- Au₄Cu₃ in I4/mmm, neutral vacant Cu site (13-fold site), cell size N_atoms = 35: DFT-LDA near-Fermi-level density of states (DOS, window half-width ≈ 0.4 eV) 0.264 states/eV per atom
- TiW₅AlCu in Pmm2: r2SCAN+SOC near-Fermi-level density of states (DOS, window half-width ≈ 0.4 eV) 0.830 states/eV per atom
- SnZnSe₂ in P6₃mc: r2SCAN+D3(BJ) atomic volume 27 Å^3/atom
- La₂Rh₃CuGa₄ in P-4m2, substitutional Pt impurity at the Rh site (4-fold site), Pt doping level: 8.33%: HISS near-Fermi-level density of states (DOS, window half-width ≈ 0.4 eV) 0.537 states/eV per atom
- Pd₁₂CuSb₃ in P4/mmm, neutral vacant Sb site (site 1 of 2), supercell size: 32 atoms, reference: pure elements: r2SCAN+SOC (remark: doubtful: it includes the strain energy of another functional's geometry) E_form 2.8 eV
- NbSnPtS₆ in P3m1, substitutional Cr impurity at the Pt site, on 1 of 4 sublattice sites: r2SCAN+rVV10 near-Fermi-level density of states (DOS, window half-width ≈ 0.4 eV) 0.378 states/eV per atom, spin polarization near the Fermi level 17.51 %, total spin magnetic moment of the cell 3.93 μB, maximum site-projected spin moment 2.750 μB
- YAlGeO₅ in Pbam, substitutional Si impurity at the Ge site, on 1 of 4 sublattice sites: MACE-MPA-0 (machine-learned potential) substitutional energy -2.9 eV
- MgBe₂Zn₂S₅ in R3m, (11-20) facet, d_slab = 5.5 Å: r2SCAN+D3(BJ) electron affinity (EA) 3.4 eV
- LuPtAl in Pnma, (0 0 1) facet, d_slab = 11.5 Å: HSE (remark: doubtful: it includes the strain energy of another functional's geometry) surface energy σ 1.7 J m-2
- Pb₂GeBr₆ in C2/m: GW (G0W0 from r2SCAN) calculated band gap 3.1 eV
- Pd2Ni in I4/mmm: HSE total magnetic moment per atom 0.6 μ_B/atom
- CsLi₂H₆N₃ in Cmcm: HSE03 calculated widest band gap in the vicinity of the Fermi level 3.350 eV, calculated E_LUMO − E_HOMO 3.350 eV
- ordered Na₀.₇₅Li₀.₂₅H₃Si₂O₆ in P1: GGA-PBEsol (remark: doubtful: the cell isn't fully relaxed) average electron effective mass 0.50 m_0
- KNa₂AcI₆ in R3, neutral Ac antisite on the Na site (site 1 of 2), cell size N_atoms = 30: r²SCAN calculated widest band gap in the vicinity of the Fermi level 2.856 eV, calculated E_LUMO − E_HOMO 0.824 eV
- RbCuO₂ in Cmcm, (1 0 0) facet, d_slab = 12.1 Å: LDA+U (remark: doubtful: it includes the strain energy of another functional's geometry) surface energy σ 0.3 J m-2
- SrNiF₆ in R-3m, (11-20) facet, d_slab = 7.1 Å: PBEsol+U calculated minimum vertical band gap 1.682 eV